Computed values

compound & case & theory & remark & result \\
\hline
a-SiO$_2$ with 4.1 OH/nm² & etch step (*O)SiF3 + HCl(g) → *OH + SiClF3(g) (HCl breaking the last Si-O back bond; once the site has reacted with 2 HF), initial bond lengths at one Si site: Si–F 1.56, 1.57, 1.57 Å, Si–O 1.60 Å, cell area 1.45 nm² & transition-state theory on rev-vdW-DF2//r2SCAN+rVV10 & r2SCAN+rVV10 missed its lab check on barriers; one patch of a glass that a learned potential made; one site of one small amorphous model; the surface is metastable, as it has a lower form & log10(rate/s⁻¹) per free site, from the gas at 1 Torr and 25 °C -14.2; log10(rate/s⁻¹) per free site, from the gas at 1 Torr and 250 °C -7.2; log10(rate/s⁻¹) per free site, from the gas at 1 Torr and 600 °C -3.5; log10 of the surface reaction rate constant in s⁻¹ at 25 °C, from the adsorbed state -10.0; log10 of the surface reaction rate constant in s⁻¹ at 250 °C, from the adsorbed state -0.7; log10 of the surface reaction rate constant in s⁻¹ at 600 °C, from the adsorbed state 4.1 \\
(2×1) Si(100) with one fluorine atom chemisorbed on each atom of the surface dimers & etch step (*Si)2(*SiF)SiF + HF(g) → (*Si)2SiF2 + *SiHF (HF breaking the Si-Si dimer bond; doped with P; P in place of a subsurface Si, two bonds from the site), cell area 1.18 nm² & transition-state theory on rev-vdW-DF2//r2SCAN+rVV10 & r2SCAN+rVV10 missed its lab check on barriers; a state is metallic, and so sensitive to the k-mesh; for very heavy doping, and the dopant's effect is uncertain by about 0.1 eV & log10(r/s⁻¹) for barrier crossing per vacant site from the gas at 1 Torr and 25 °C -14.7; log10(r/s⁻¹) for barrier crossing per vacant site from the gas at 1 Torr and 250 °C -7.0; log10(r/s⁻¹) for barrier crossing per vacant site from the gas at 1 Torr and 600 °C -2.8; log10 k (k in s⁻¹, reaction from the adsorbed state, 25 °C) -10.7; log10 k (k in s⁻¹, reaction from the adsorbed state, 250 °C) -0.8; log10 k (k in s⁻¹, reaction from the adsorbed state, 600 °C) 4.5 \\